Relaxed structures from a DFT study of Ba on Zr's site in HfZrO4 (P21)

They can include metastable forms and reference structures, such as a clean host or a free molecule. Learned potentials proposed many of the starting structures, and made any amorphous part.

A periodic cell (BaHf16O64Zr15, charge -2), relaxed in DD-RSH-CAM with forces of up to 0.15 eV/Å left:
96
Lattice="-0.0046 0 10.5321 10.0993 0 5.2652 -0.0023 10.1551 5.266" pbc="T T T"
O 2.21 0.288 1.845
Ba 1.291 2.517 2.585
O 0.174 6.364 3.819
O 5.226 1.285 3.873
O 7.861 0.749 4.52
O 2.795 0.81 4.501
O 2.858 5.834 4.546
Hf 3.936 2.575 5.115
Hf 1.137 0.009 5.444
Hf 6.227 0.003 5.438
Hf 1.176 5.086 5.453
O 2.179 3.272 5.917
O 2.111 8.178 5.896
O 7.228 3.236 5.994
O 9.805 1.126 6.38
O 4.868 1.256 6.476
O 4.878 6.342 6.46
O 4.891 3.816 6.679
O 2.173 0.729 7.161
O 7.205 0.708 7.189
O 2.177 5.779 7.197
O 7.249 5.827 7.197
Zr 1.192 2.54 7.75
Zr 6.242 2.518 7.734
Zr 1.193 7.615 7.727
Zr 6.239 7.61 7.739
Zr 3.842 0.011 8.064
Zr 3.867 5.085 8.055
Zr 8.922 5.06 8.064
Zr 3.866 10.116 8.091
O 2.933 3.253 8.511
O 7.894 3.261 8.608
O 2.895 8.296 8.612
O 7.89 8.37 8.616
O 0.163 1.271 9.106
O 5.182 1.273 9.094
O 0.156 6.332 9.084
O 5.22 6.354 9.095
O 10.073 1.102 9.306
O 0.231 3.799 9.305
O 5.25 3.83 9.325
O 0.195 8.822 9.327
O 5.218 8.887 9.351
O 10.065 3.927 9.512
O 2.806 0.782 9.8
O 7.749 0.779 9.795
O 2.846 5.869 9.775
O 7.866 5.874 9.805
Hf 3.893 2.559 10.326
Hf 8.868 2.505 10.412
Hf 3.852 7.603 10.36
Hf 8.912 7.599 10.361
Hf 6.176 -0.001 10.716
Hf 1.169 5.093 10.678
Hf 6.235 5.088 10.707
O 2.339 3.476 11.059
O 2.197 8.382 11.239
O 7.26 3.331 11.284
O 7.248 8.376 11.251
O 9.905 6.32 11.72
O 4.907 6.379 11.707
O 4.832 1.295 11.75
O 9.891 1.29 11.799
O 4.941 3.848 11.956
O 9.965 3.805 12.021
O 9.898 8.818 11.965
O 4.872 8.893 11.971
O 7.21 0.75 12.44
O 2.204 5.849 12.443
O 7.249 5.841 12.457
Zr 6.229 2.566 13.038
Zr 1.169 7.631 12.988
Zr 6.231 7.637 12.994
Zr 8.889 0.031 13.344
Zr 3.909 5.125 13.33
Zr 8.929 5.056 13.319
Zr 8.887 10.123 13.329
O 7.969 3.249 13.871
O 2.85 8.374 13.878
O 7.894 8.353 13.898
O 3.238 3.414 13.975
O 5.234 6.388 14.377
O 5.449 3.836 14.609
O 0.135 8.879 14.579
O 5.198 8.906 14.605
O 7.919 5.821 15.094
Hf 8.942 2.545 15.64
Hf 3.853 7.594 15.624
Hf 8.92 7.606 15.63
Hf 6.267 5.073 15.986
Hf 1.147 10.091 15.954
O 7.236 8.364 16.513
O 9.752 3.945 17.05
O 9.951 6.424 16.997
O 4.858 8.865 17.231
O 9.911 8.922 17.217

A periodic cell (BaHf16O64Zr15, charge -1, net moment 1 μB), relaxed in DD-RSH-CAM with forces of up to 0.15 eV/Å left:
96
Lattice="-0.0046 0 10.5321 10.0993 0 5.2652 -0.0023 10.1551 5.266" pbc="T T T"
O 2.219 0.307 1.856
Ba 1.348 2.553 2.618
O 0.18 6.374 3.825
O 5.246 1.263 3.903
O -0.002 1.131 4.036
O 7.889 0.744 4.534
O 2.801 0.799 4.514
O 2.87 5.784 4.509
Hf 3.922 2.483 5.231
Hf 1.13 0.008 5.447
Hf 1.168 5.107 5.452
O 2.168 3.265 5.862
O 2.111 8.176 5.893
O 7.197 3.244 5.974
O 9.845 1.173 6.416
O 4.882 1.227 6.506
O 4.873 6.327 6.453
O 4.884 3.791 6.704
O 2.19 0.746 7.152
O 7.226 0.72 7.182
O 2.177 5.78 7.186
O 7.233 5.812 7.178
Zr 1.185 7.62 7.727
Zr 6.241 7.607 7.738
Zr 1.173 2.538 7.753
Zr 6.253 2.512 7.76
Zr 3.862 5.083 8.061
Zr 8.925 5.067 8.065
Zr 3.88 10.113 8.09
O 2.914 3.253 8.503
O 7.897 3.271 8.607
O 2.893 8.298 8.607
O 7.893 8.372 8.614
O 0.16 1.285 9.111
O 5.183 1.262 9.097
O 0.145 6.336 9.083
O 5.218 6.347 9.096
O 0.197 3.801 9.307
O 5.242 3.818 9.329
O 0.196 8.834 9.326
O 5.225 8.875 9.347
O 10.073 3.937 9.503
O 2.808 0.767 9.796
O 7.76 0.786 9.796
O 2.838 5.867 9.779
O 7.869 5.88 9.794
Hf 3.883 2.549 10.318
Hf 3.844 7.612 10.346
Hf 8.874 2.514 10.412
Hf 8.919 7.608 10.355
Hf 1.153 5.087 10.668
Hf 6.24 5.087 10.694
Hf 6.246 10.144 10.7
O 2.328 3.464 11.059
O 2.196 8.383 11.245
O 7.255 8.37 11.248
O 7.256 3.327 11.282
O 4.834 1.298 11.748
O 9.896 6.333 11.726
O 4.892 6.388 11.709
O 9.889 1.291 11.803
O 9.96 3.813 12.021
O 4.945 3.878 11.951
O 9.901 8.84 11.959
O 4.883 8.891 11.971
O 7.204 0.756 12.446
O 2.191 5.827 12.444
O 7.237 5.849 12.447
Zr 6.209 2.545 13.02
Zr 1.153 7.64 12.987
Zr 6.256 7.656 12.993
Zr 8.891 0.032 13.346
Zr 8.907 5.063 13.322
Zr 3.931 5.228 13.253
Zr 3.839 10.139 13.342
Zr 8.905 10.145 13.335
O 3.433 3.296 13.899
O 7.895 3.285 13.9
O 2.861 8.336 13.868
O 7.901 8.371 13.901
O 5.24 6.386 14.359
O 5.27 3.804 14.608
O 0.146 8.892 14.572
O 5.194 8.893 14.615
O 7.893 5.833 15.091
Hf 3.847 7.58 15.629
Hf 8.915 7.612 15.629
Hf 8.939 2.548 15.657
Hf 6.257 5.064 15.997
Hf 1.149 10.106 15.968
Hf 6.181 10.149 15.978
O 7.236 8.368 16.517
O 9.946 6.423 16.997
O 9.758 3.938 17.067
O 4.859 8.86 17.233
O 9.909 8.926 17.213
